First-principles data

LDA gives an atomically thin sheet of In2PbF4 (I4/mmm) (4 layers) an energy of cleavage of 0.48 J m⁻².